Calculated properties

transition state for gas-phase ligand exchange between IrF6 and Zn(C2H5)2 to give Ir(C2H5)F5 and Zn(C2H5)F, quartet path, step 2 of 2 by ωB97X-D3(BJ) → magnitude of the imaginary frequency 210 cm-1, F-Zn distance (additional bond between the two reactants) 2.09 Å, F-Zn Mayer bond order (additional bond between the two reactants) 0.24, total Hirshfeld charge on the first reactant's atoms -0.50 e, net spin population on the first reactant's atoms 2.31
monoclinic hafnia, P-for-Hf substitution, charge +1, C1 symmetry, local vibrational mode: the highest of 4 by HSE06 at r2SCAN's lattice (remark: its lab check passed, but had no case like this) → harmonic wavenumber 1055 cm-1